{"compound": "ZrTiSe4", "space_group": "I-4m2", "system": "+3% uniaxial strain along [100], other dimensions held", "method": "DFT-PBEsol", "strain energy [meV atom⁻¹]": 10.46, "uniaxial stress (tension positive) [GPa]": 4.650}
{"compound": "B3P2As", "space_group": "I-4m2", "system": "ε_[100] = -1%, uniaxial", "method": "r²SCAN+D3(BJ)", "remark": "doubtful", "conduction-band effective mass [m_e]": 0.32}
{"compound": "Hf3CN2", "space_group": "P2/m", "system": "+3% (100) biaxial strain", "method": "DFT-PBEsol", "density of electronic states g(E) within roughly 0.4 eV on either side of the Fermi level [states/eV per atom]": 0.267, "strain energy [meV atom⁻¹]": 35.81, "average of the two in-plane principal stresses (tension taken as positive) [GPa]": 15.66}
{"compound": "RbBiTe2", "space_group": "P6_3/mmc", "method": "DFT-PBEsol", "harmonic mean of the directional hole effective masses [m_e]": 1.167, "G_VRH [GPa]": 14.60, "modulus of elasticity (Hill average) [GPa]": 37.16, "elastic stiffness c11 [GPa]": 44.54, "elastic stiffness c12 [GPa]": 18.60}
{"compound": "ordered Cd0.5Zn0.5S", "space_group": "P3m1", "method": "DFT-HSE06", "calculated Eg (direct) [eV]": 2.421}
{"compound": "GeSi8C", "space_group": "Imm2", "method": "PET-OMAD-S (machine-learned potential)", "formation enthalpy [eV atom⁻¹]": 0.15}
{"compound": "HgSc2S4", "space_group": "P-42m", "method": "DFT-PBE", "static dielectric constant ε0": 13.5}
{"compound": "ordered SnSe0.5Te0.5", "system": "freestanding sheet", "method": "DFT (LDA)", "calculated Eg (direct) [eV]": 0.428}
{"compound": "La2ScAlO6", "space_group": "P4/mmm", "method": "SevenNet-0 (machine-learned potential)", "volume [Å³/atom]": 12.3}
{"compound": "awaruite (Ni3Fe)", "system": "under 5 GPa", "experiment": "Ni3Fe (Pm-3m) at ambient pressure: ordered moment 3 μB (for Fe, ordered alloy, approximate value, neutron scattering)", "method": "WC", "density of electronic states g(E) within roughly 0.2 eV on either side of the Fermi level [states/eV per atom]": 0.697, "mean carrier speed at the Fermi energy [10⁵ m/s]": 3.137, "spin polarisation near the Fermi level [%]": -56.51, "highest spin moment of any atom [μB]": 2.871}
{"compound": "Pb2ZrHfO6", "space_group": "P4/mmm", "method": "DFT-PBE", "lattice parameter a [angstrom]": 4.174, "c-axis lattice parameter [angstrom]": 8.351, "D_calc [g/cm^3]": 8.903, "avg. NN distance rNN [angstrom]": 2.257, "minimum nearest-neighbour distance for Pb [angstrom]": 2.949}
{"compound": "Sc2InBN4", "space_group": "Cmmm", "method": "SevenNet-l3i5 (machine-learned potential)", "softest optical mode frequency at q = 0 (negative if unstable) [1/cm]": -693.2}